Relaxed structures from a DFT study of B on Si's site at the C core of the Frank partial of vacancy type in SiC (P63mc)

They can include metastable forms and reference structures, such as a clean host or a free molecule. Learned potentials proposed many of the starting structures, and made any amorphous part.

The defect in the dipole's cell (BC360Si359, net moment 1 μB), relaxed in r2SCAN:
720
Lattice="15.9459 -19.0004 0.0069 16.0182 19.0004 0.1043 0 0 12.3107" pbc="T T T"
C 15.935 -9.073 0.032
Si 19.474 -8.437 0.049
Si 10.654 -5.564 0.022
C 9.059 2.79 0.044
C 21.253 -9.001 0.05
C 14.192 -6.483 0.054
C 19.48 -6.548 0.073
Si 15.979 -5.927 0.071
Si 21.235 -5.868 0.075
C 16.025 -4.056 0.109
C 21.251 -4.001 0.095
C 10.692 -3.697 0.076
Si 17.789 -3.437 0.112
Si 12.526 -3.313 0.113
Si 10.751 3.762 0.13
Si 21.251 3.99 0.145
Si 16.036 4.06 0.148
C 10.7 5.615 0.099
Si 7.128 5.734 0.057
C 16.015 5.933 0.119
C 21.278 5.851 0.105
Si 12.466 6.381 0.109
Si 17.774 6.572 0.113
C 7.131 7.646 0.059
C 12.472 8.258 0.091
C 17.77 8.464 0.089
Si 10.662 8.682 0.08
Si 15.994 9.081 0.088
C 17.866 -1.563 0.151
C 12.631 -1.481 0.199
Si 16.124 -0.932 0.163
Si 21.356 -0.914 0.151
C 16.122 0.933 0.192
C 10.981 0.976 0.234
Si 14.387 1.556 0.202
Si 19.539 1.551 0.222
C 14.298 3.416 0.155
C 19.495 3.422 0.154
Si 10.899 -0.808 0.264
C 21.275 0.915 0.304
Si 6.413 0.236 1.252
C 25.258 0.46 1.345
C 7.988 -3.335 1.427
C 2.628 -2.903 1.448
Si 4.459 -2.309 1.428
C 4.52 -0.362 1.363
Si 0.795 0.323 1.428
C 16.788 -16.754 1.47
C 18.623 -14.204 1.518
C 13.235 -14.037 1.5
Si 15.034 -13.488 1.513
Si 20.413 -13.525 1.543
C 15.043 -11.569 1.543
C 9.732 -11.097 1.52
Si 13.287 -10.82 1.537
C 7.944 -8.388 1.504
Si 11.513 -8.143 1.541
C 6.158 -5.682 1.481
Si 7.963 -5.234 1.469
Si 24.226 -1.104 1.539
C 30.896 -0.306 1.538
Si 27.186 0.532 1.478
C 6.379 2.263 1.479
Si 2.673 2.874 1.47
C 20.403 -11.594 1.57
Si 18.61 -10.999 1.56
C 18.599 -9.099 1.581
C 13.265 -8.927 1.557
C 23.925 -8.751 1.597
Si 16.83 -8.457 1.578
Si 22.119 -8.31 1.594
C 16.842 -6.567 1.606
C 22.117 -6.441 1.61
C 11.515 -6.26 1.561
Si 18.608 -5.938 1.615
Si 13.334 -5.824 1.594
Si 23.864 -5.713 1.6
C 18.643 -4.064 1.644
C 13.387 -3.973 1.64
C 23.842 -3.892 1.598
Si 20.393 -3.405 1.643
Si 9.807 -3.03 1.629
Si 25.496 -2.977 1.592
C 29.109 -2.933 1.566
C 27.367 2.521 1.562
Si 29.19 3.027 1.575
Si 8.089 3.229 1.577
Si 23.879 3.8 1.576
C 8.053 5.171 1.587
C 23.935 5.647 1.588
Si 25.756 6.005 1.602
Si 9.784 6.091 1.631
Si 20.417 6.508 1.642
C 9.8 7.978 1.619
Si 7.986 8.369 1.597
C 15.126 8.425 1.631
C 20.419 8.39 1.621
Si 23.995 8.723 1.61
Si 13.332 8.944 1.626
Si 18.657 9.076 1.624
C 13.32 10.843 1.605
C 18.641 10.974 1.605
Si 11.511 11.298 1.598
Si 22.2 11.411 1.604
Si 16.858 11.634 1.603
C 11.495 13.214 1.587
C 16.84 13.556 1.582
Si 13.217 14.088 1.58
Si 18.637 14.172 1.579
Si 14.972 16.755 1.555
Si 15.172 -3.412 1.651
C 15.258 -1.547 1.696
C 20.486 -1.544 1.684
Si 13.524 -0.907 1.721
Si 18.726 -0.937 1.694
C 13.531 0.936 1.736
Si 16.956 1.564 1.728
C 11.679 3.343 1.693
C 16.898 3.44 1.691
C 22.095 3.359 1.689
Si 13.413 3.997 1.688
Si 18.644 4.056 1.688
C 13.376 5.847 1.655
C 18.643 5.932 1.656
Si 15.129 6.539 1.653
C 9.871 -1.194 1.837
C 18.693 0.928 1.75
Si 11.784 1.531 1.767
Si 22.167 1.514 1.882
C 8.695 -0.294 2.306
C 7.257 -0.66 2.689
Si 24.479 1.275 2.831
Si 7.139 -2.576 2.93
Si 3.576 0.299 2.923
C 14.044 -16.692 3.005
Si 15.878 -16.099 3.014
C 15.917 -14.173 3.047
Si 12.384 -13.296 3.045
Si 8.846 -7.852 3.044
C 8.829 -5.955 3.027
Si 5.297 -4.969 3.013
C 5.317 -3.042 2.979
C 1.723 -0.327 2.958
C 28.06 -0.269 3.04
C 3.598 2.232 2.999
Si 5.422 2.899 3.02
Si 17.717 -13.558 3.061
C 17.719 -11.639 3.092
C 12.385 -11.382 3.072
Si 15.944 -10.969 3.087
Si 21.271 -10.895 3.115
Si 10.639 -10.568 3.062
C 15.935 -9.073 3.11
C 21.255 -9.004 3.128
C 10.601 -8.676 3.074
Si 14.177 -8.363 3.103
Si 19.475 -8.439 3.126
Si 24.798 -8.043 3.137
C 14.192 -6.483 3.13
C 24.799 -6.172 3.137
Si 15.978 -5.927 3.148
Si 10.657 -5.576 3.105
Si 26.52 -5.269 3.133
Si 22.989 -3.318 3.136
C 26.492 -3.338 3.128
Si 28.157 -2.333 3.1
C 23.152 -1.421 3.111
Si 29.963 0.356 3.073
C 24.7 3.093 3.093
Si 26.546 3.326 3.111
C 5.393 4.861 3.072
C 26.604 5.248 3.136
Si 7.134 5.719 3.118
Si 23.076 6.329 3.139
C 7.135 7.635 3.127
C 23.078 8.204 3.147
C 10.663 10.562 3.138
C 21.302 10.843 3.146
C 15.975 10.982 3.145
Si 14.175 11.553 3.14
Si 19.533 11.579 3.143
C 14.146 13.494 3.122
C 19.516 13.493 3.123
Si 15.927 14.187 3.118
C 15.902 16.117 3.097
Si 17.727 16.748 3.087
C 19.48 -6.549 3.15
Si 21.235 -5.868 3.152
C 16.024 -4.056 3.183
C 21.251 -4.001 3.173
C 10.704 -3.714 3.161
Si 17.789 -3.437 3.188
Si 12.541 -3.334 3.188
C 17.864 -1.563 3.226
Si 16.121 -0.933 3.235
Si 21.355 -0.914 3.228
C 8.996 2.863 3.178
C 14.294 3.413 3.231
C 19.495 3.422 3.231
Si 10.736 3.755 3.219
Si 21.251 3.99 3.223
Si 16.033 4.057 3.225
C 10.692 5.61 3.184
C 16.013 5.931 3.197
C 21.278 5.851 3.183
Si 12.461 6.378 3.189
Si 17.773 6.571 3.191
C 12.471 8.256 3.169
C 17.77 8.463 3.167
Si 10.661 8.68 3.157
Si 21.322 8.954 3.157
Si 15.993 9.079 3.166
C 12.672 -1.507 3.265
Si 10.96 -0.867 3.322
C 11.027 0.92 3.341
C 16.111 0.932 3.261
Si 14.37 1.552 3.268
Si 19.538 1.551 3.298
C 21.275 0.916 3.382
Si 9.214 1.035 3.461
Si 6.338 0.198 4.325
C 4.486 -0.372 4.437
C 25.259 0.46 4.422
C 16.788 -16.755 4.547
C 7.991 -3.335 4.504
C 2.62 -2.908 4.527
Si 4.446 -2.322 4.505
Si 0.793 0.322 4.505
Si 2.672 2.874 4.545
C 18.623 -14.204 4.595
C 13.235 -14.037 4.578
Si 15.034 -13.488 4.59
Si 20.414 -13.524 4.618
C 15.043 -11.57 4.62
C 20.405 -11.593 4.646
C 9.732 -11.097 4.598
Si 18.61 -10.999 4.637
Si 13.288 -10.821 4.615
C 13.266 -8.928 4.635
C 7.945 -8.388 4.583
Si 11.514 -8.146 4.621
C 11.517 -6.265 4.643
C 6.16 -5.683 4.559
Si 7.967 -5.236 4.551
C 29.109 -2.933 4.644
Si 24.226 -1.104 4.617
C 30.895 -0.307 4.616
Si 27.187 0.532 4.556
C 6.354 2.271 4.554
C 27.367 2.521 4.64
Si 14.971 16.754 4.633
C 18.598 -9.098 4.658
C 23.924 -8.752 4.673
Si 16.829 -8.456 4.655
Si 22.118 -8.309 4.671
C 16.841 -6.566 4.683
C 22.117 -6.44 4.688
Si 18.608 -5.937 4.692
Si 13.336 -5.829 4.674
Si 23.864 -5.713 4.677
C 18.642 -4.064 4.721
C 13.392 -3.979 4.721
C 23.842 -3.892 4.675
Si 15.177 -3.416 4.73
Si 20.393 -3.405 4.72
Si 9.809 -3.013 4.7
Si 25.495 -2.977 4.669
Si 29.19 3.026 4.653
Si 8.041 3.301 4.693
Si 23.88 3.8 4.654
C 8.035 5.211 4.682
C 23.935 5.647 4.666
C 13.374 5.843 4.733
C 18.643 5.931 4.733
Si 25.756 6.005 4.68
Si 9.78 6.098 4.713
Si 15.128 6.537 4.731
Si 20.417 6.507 4.72
C 9.799 7.981 4.699
Si 7.984 8.368 4.672
C 15.125 8.424 4.709
C 20.419 8.389 4.7
Si 23.995 8.723 4.688
Si 13.331 8.943 4.704
Si 18.656 9.075 4.703
C 13.32 10.842 4.683
C 18.64 10.972 4.686
Si 11.511 11.298 4.676
Si 22.2 11.41 4.683
Si 16.857 11.632 4.681
C 11.495 13.214 4.665
C 16.837 13.553 4.662
Si 13.216 14.088 4.657
Si 18.633 14.167 4.657
C 15.268 -1.551 4.774
C 20.486 -1.544 4.76
Si 13.539 -0.913 4.8
Si 18.725 -0.937 4.77
C 13.557 0.929 4.822
C 18.691 0.928 4.824
Si 16.952 1.562 4.801
C 11.68 3.323 4.768
C 16.897 3.439 4.767
C 22.095 3.359 4.766
Si 13.411 3.991 4.764
Si 18.643 4.055 4.765
C 9.941 -1.179 4.901
Si 11.817 1.508 4.862
Si 22.167 1.513 4.959
C 8.761 -0.08 5.156
C 7.289 -0.569 5.713
Si 24.479 1.275 5.909
Si 7.176 -2.519 5.995
C 1.719 -0.327 6.037
Si 3.566 0.299 6.005
C 14.044 -16.692 6.082
Si 15.878 -16.099 6.092
C 15.917 -14.173 6.124
Si 17.717 -13.558 6.138
Si 12.384 -13.296 6.122
C 12.385 -11.382 6.15
Si 10.639 -10.567 6.141
Si 8.847 -7.85 6.123
C 8.831 -5.952 6.106
Si 5.31 -4.953 6.09
C 5.341 -3.01 6.054
C 28.06 -0.269 6.118
C 3.591 2.232 6.078
Si 5.409 2.902 6.101
C 17.719 -11.638 6.169
Si 15.944 -10.969 6.165
Si 21.266 -10.887 6.194
C 15.935 -9.073 6.188
C 21.252 -8.999 6.205
C 10.601 -8.676 6.153
Si 14.178 -8.363 6.182
Si 19.473 -8.436 6.204
Si 24.798 -8.043 6.214
C 14.193 -6.484 6.211
C 19.479 -6.547 6.228
C 24.799 -6.172 6.215
Si 15.979 -5.928 6.226
Si 21.234 -5.867 6.23
Si 10.658 -5.569 6.182
Si 26.52 -5.269 6.211
C 10.704 -3.705 6.235
Si 22.989 -3.318 6.214
C 26.492 -3.339 6.205
Si 28.157 -2.333 6.178
C 23.152 -1.421 6.188
Si 29.963 0.356 6.152
C 24.7 3.093 6.171
Si 26.546 3.326 6.189
C 5.388 4.867 6.151
C 26.604 5.248 6.214
Si 7.12 5.745 6.207
Si 23.076 6.33 6.217
C 7.128 7.652 6.21
C 23.078 8.204 6.226
C 12.47 8.256 6.247
C 17.77 8.463 6.246
Si 10.661 8.683 6.235
Si 21.322 8.955 6.235
Si 15.993 9.079 6.244
C 10.663 10.563 6.216
C 21.303 10.845 6.225
C 15.974 10.982 6.224
Si 14.174 11.553 6.218
Si 19.537 11.584 6.22
C 14.146 13.494 6.2
C 19.525 13.504 6.2
Si 15.926 14.187 6.197
C 15.901 16.116 6.176
Si 17.724 16.748 6.167
C 16.026 -4.057 6.263
C 21.25 -4 6.25
Si 17.79 -3.437 6.267
Si 12.544 -3.332 6.266
C 17.868 -1.564 6.305
C 12.687 -1.507 6.346
Si 16.127 -0.934 6.315
Si 21.354 -0.915 6.306
C 16.123 0.931 6.341
Si 14.387 1.552 6.35
C 8.993 2.868 6.26
C 14.297 3.412 6.307
C 19.494 3.421 6.308
Si 10.738 3.751 6.296
Si 21.251 3.989 6.3
Si 16.035 4.057 6.302
C 10.692 5.608 6.261
C 16.013 5.931 6.274
C 21.278 5.85 6.261
Si 12.461 6.378 6.267
Si 17.773 6.571 6.268
Si 10.977 -0.865 6.401
C 11.044 0.924 6.437
Si 19.537 1.55 6.374
C 21.274 0.915 6.458
Si 9.226 1.033 6.56
Si 6.359 0.232 7.401
C 4.498 -0.359 7.51
C 25.259 0.46 7.5
C 16.786 -16.754 7.626
C 6.164 -5.674 7.636
Si 7.969 -5.222 7.626
C 7.996 -3.314 7.577
C 2.627 -2.902 7.604
Si 4.456 -2.308 7.581
Si 0.793 0.323 7.585
Si 27.187 0.531 7.634
C 6.355 2.286 7.633
Si 2.669 2.875 7.625
C 18.622 -14.203 7.673
C 13.236 -14.037 7.656
Si 15.035 -13.488 7.668
Si 20.41 -13.52 7.698
C 15.044 -11.569 7.698
C 20.403 -11.59 7.725
C 9.732 -11.097 7.676
Si 18.609 -10.998 7.715
Si 13.287 -10.82 7.693
C 18.598 -9.097 7.736
C 13.265 -8.926 7.713
Si 16.829 -8.456 7.734
C 7.945 -8.385 7.662
Si 22.117 -8.308 7.749
Si 11.513 -8.142 7.699
C 11.516 -6.258 7.722
Si 25.495 -2.977 7.747
C 29.109 -2.933 7.722
Si 24.225 -1.104 7.694
C 30.895 -0.306 7.695
C 27.367 2.521 7.717
Si 29.19 3.027 7.731
Si 23.879 3.8 7.731
C 23.935 5.647 7.744
C 11.495 13.214 7.743
C 16.84 13.556 7.739
Si 13.216 14.089 7.735
Si 18.638 14.173 7.734
Si 14.971 16.755 7.712
C 23.924 -8.748 7.752
C 16.841 -6.566 7.762
C 22.116 -6.439 7.766
Si 18.608 -5.937 7.771
Si 13.336 -5.826 7.753
Si 23.864 -5.713 7.755
C 18.642 -4.063 7.8
C 13.392 -3.977 7.802
C 23.842 -3.892 7.753
Si 15.178 -3.415 7.809
Si 20.393 -3.405 7.798
Si 9.814 -3.002 7.779
C 20.486 -1.544 7.839
Si 18.726 -0.938 7.849
Si 8.042 3.318 7.769
C 11.688 3.33 7.844
C 16.899 3.439 7.844
C 22.094 3.359 7.844
Si 13.418 3.995 7.841
Si 18.644 4.055 7.842
C 8.031 5.225 7.76
C 13.377 5.846 7.81
C 18.644 5.931 7.811
Si 25.756 6.005 7.757
Si 9.78 6.102 7.79
Si 15.13 6.539 7.809
Si 20.418 6.508 7.798
C 9.799 7.984 7.775
Si 7.983 8.373 7.753
C 15.126 8.425 7.787
C 20.419 8.391 7.778
Si 23.995 8.725 7.766
Si 13.332 8.944 7.782
Si 18.657 9.078 7.78
C 13.32 10.843 7.76
C 18.642 10.976 7.763
Si 11.511 11.299 7.754
Si 22.202 11.416 7.76
Si 16.858 11.634 7.759
C 15.273 -1.551 7.855
Si 13.547 -0.91 7.882
C 13.574 0.931 7.902
C 18.695 0.927 7.904
Si 11.839 1.517 7.942
Si 16.959 1.562 7.881
C 9.948 -1.169 7.975
Si 22.166 1.514 8.036
C 8.769 -0.066 8.225
C 7.291 -0.551 8.796
Si 24.479 1.275 8.986
C 5.346 -3.002 9.13
Si 7.179 -2.504 9.07
C 1.727 -0.324 9.116
Si 3.58 0.305 9.085
C 14.044 -16.691 9.161
Si 15.878 -16.098 9.171
C 15.917 -14.173 9.203
Si 17.717 -13.558 9.217
Si 12.384 -13.296 9.2
C 17.719 -11.638 9.248
C 12.385 -11.382 9.227
Si 15.944 -10.969 9.243
Si 10.638 -10.566 9.218
C 10.6 -8.674 9.23
Si 8.847 -7.844 9.2
C 8.83 -5.942 9.183
Si 5.313 -4.945 9.167
C 28.061 -0.269 9.196
Si 29.963 0.356 9.23
C 3.594 2.236 9.156
Si 5.411 2.91 9.18
C 24.7 3.093 9.249
C 5.388 4.871 9.23
Si 17.731 16.751 9.245
Si 21.266 -10.887 9.273
C 15.935 -9.072 9.266
C 21.252 -8.999 9.283
Si 14.177 -8.362 9.26
Si 19.473 -8.436 9.282
Si 24.798 -8.042 9.293
C 14.192 -6.482 9.29
C 19.479 -6.547 9.306
C 24.799 -6.171 9.293
Si 15.979 -5.927 9.305
Si 21.234 -5.867 9.308
Si 10.657 -5.558 9.262
Si 26.52 -5.268 9.289
C 16.025 -4.056 9.343
C 21.25 -4 9.328
C 10.701 -3.688 9.318
Si 17.79 -3.437 9.346
Si 12.542 -3.324 9.345
Si 22.989 -3.318 9.291
C 26.492 -3.338 9.283
Si 28.157 -2.333 9.256
C 23.152 -1.421 9.266
C 9.002 2.889 9.323
Si 26.545 3.326 9.267
C 26.604 5.248 9.291
C 10.696 5.615 9.336
Si 7.121 5.747 9.289
C 21.278 5.851 9.339
Si 23.076 6.33 9.295
Si 12.464 6.381 9.344
Si 17.775 6.573 9.346
C 7.129 7.654 9.291
C 23.078 8.205 9.303
C 12.471 8.258 9.324
C 17.771 8.465 9.323
Si 10.662 8.684 9.313
Si 21.323 8.957 9.312
Si 15.994 9.081 9.321
C 10.663 10.564 9.294
C 21.304 10.848 9.302
C 15.975 10.984 9.301
Si 14.175 11.554 9.296
Si 19.539 11.588 9.298
C 14.147 13.496 9.277
C 19.529 13.508 9.277
Si 15.929 14.189 9.274
C 15.904 16.119 9.253
C 17.867 -1.564 9.386
C 12.684 -1.499 9.426
Si 16.125 -0.934 9.398
Si 21.355 -0.915 9.384
C 16.129 0.931 9.422
Si 14.397 1.555 9.429
C 14.303 3.414 9.384
C 19.494 3.421 9.387
Si 10.747 3.761 9.369
Si 21.251 3.99 9.378
Si 16.039 4.059 9.379
C 16.016 5.933 9.351
Si 10.976 -0.849 9.484
C 11.06 0.938 9.506
C 21.275 0.915 9.537
Si 19.538 1.551 9.454
Si 9.246 1.067 9.615
Si 6.389 0.254 10.492
C 4.518 -0.354 10.592
C 25.258 0.46 10.578
C 16.789 -16.754 10.704
C 13.235 -14.037 10.734
Si 15.034 -13.488 10.746
C 7.945 -8.385 10.737
C 6.165 -5.67 10.714
Si 7.969 -5.214 10.706
C 7.993 -3.302 10.656
C 2.633 -2.898 10.682
Si 4.465 -2.3 10.66
Si 0.797 0.324 10.663
Si 27.187 0.532 10.711
C 6.362 2.294 10.706
Si 2.673 2.875 10.705
C 18.623 -14.203 10.752
Si 20.412 -13.523 10.779
C 15.043 -11.569 10.776
C 20.404 -11.592 10.804
C 9.732 -11.097 10.753
Si 18.61 -10.998 10.794
Si 13.287 -10.82 10.77
C 18.598 -9.098 10.814
C 13.265 -8.927 10.79
C 23.924 -8.749 10.831
Si 16.829 -8.456 10.812
Si 22.118 -8.308 10.827
Si 11.513 -8.142 10.775
C 16.842 -6.566 10.84
C 22.116 -6.439 10.843
C 11.515 -6.258 10.796
Si 18.608 -5.937 10.849
Si 13.334 -5.822 10.832
Si 23.864 -5.713 10.833
C 23.842 -3.892 10.831
Si 25.495 -2.977 10.825
C 29.11 -2.932 10.799
Si 24.226 -1.104 10.772
C 30.897 -0.306 10.772
C 27.367 2.521 10.795
Si 29.19 3.027 10.808
Si 8.053 3.312 10.843
Si 23.879 3.8 10.809
C 8.037 5.219 10.839
C 23.935 5.647 10.821
Si 25.756 6.005 10.835
Si 7.983 8.372 10.833
Si 23.995 8.725 10.843
C 13.32 10.844 10.838
C 18.643 10.978 10.84
Si 11.511 11.299 10.832
Si 22.203 11.418 10.838
Si 16.859 11.636 10.836
C 11.495 13.215 10.821
C 16.843 13.558 10.816
Si 13.217 14.089 10.813
Si 18.641 14.177 10.812
Si 14.973 16.756 10.789
C 18.643 -4.064 10.878
C 13.387 -3.969 10.883
Si 15.174 -3.413 10.889
Si 20.393 -3.405 10.876
Si 9.802 -2.971 10.86
C 15.262 -1.549 10.938
C 20.487 -1.544 10.917
Si 18.727 -0.937 10.928
C 11.7 3.336 10.917
C 16.899 3.44 10.924
C 22.094 3.359 10.922
Si 13.425 4 10.917
Si 18.644 4.056 10.921
C 13.381 5.849 10.887
C 18.644 5.932 10.889
Si 9.783 6.103 10.867
Si 15.132 6.541 10.886
Si 20.418 6.509 10.875
C 9.799 7.985 10.853
C 15.127 8.426 10.864
C 20.419 8.391 10.855
Si 13.333 8.945 10.859
Si 18.657 9.079 10.858
Si 13.53 -0.909 10.97
C 13.581 0.931 10.98
C 18.695 0.928 10.984
Si 11.858 1.524 11.009
Si 16.958 1.564 10.962
C 9.922 -1.124 11.056
Si 22.167 1.514 11.114
C 8.811 0.07 11.387
C 7.34 -0.472 11.917
Si 24.479 1.275 12.064
C 14.044 -16.691 12.238
Si 15.878 -16.098 12.248
Si 5.318 -4.941 12.246
C 5.358 -2.989 12.21
Si 7.199 -2.481 12.159
C 1.73 -0.325 12.193
Si 3.588 0.301 12.164
B 9.494 1.268 12.237
C 3.6 2.233 12.236
C 15.917 -14.173 12.28
Si 17.717 -13.558 12.295
Si 12.384 -13.296 12.277
C 17.719 -11.638 12.325
C 12.385 -11.382 12.305
Si 15.944 -10.969 12.32
Si 10.638 -10.567 12.295
C 10.6 -8.675 12.307
Si 14.177 -8.362 12.336
Si 8.846 -7.848 12.276
C 8.828 -5.95 12.258
Si 28.158 -2.333 12.333
C 23.152 -1.421 12.344
C 28.06 -0.269 12.273
Si 29.963 0.356 12.307
Si 5.421 2.898 12.26
C 24.7 3.093 12.326
Si 26.545 3.326 12.344
C 5.392 4.862 12.31
C 15.904 16.119 12.33
Si 17.731 16.751 12.322
Si 21.268 -10.891 12.351
Si 24.798 -8.043 12.371
C 24.799 -6.171 12.37
Si 26.52 -5.269 12.366
Si 22.989 -3.318 12.369
C 26.492 -3.338 12.361
C 26.603 5.248 12.369
Si 23.076 6.33 12.372
C 23.078 8.205 12.38
Si 21.322 8.956 12.389
C 10.664 10.563 12.372
C 21.304 10.846 12.377
C 15.975 10.983 12.378
Si 14.175 11.554 12.373
Si 19.54 11.589 12.375
C 14.147 13.496 12.354
C 19.532 13.512 12.355
Si 15.929 14.189 12.351
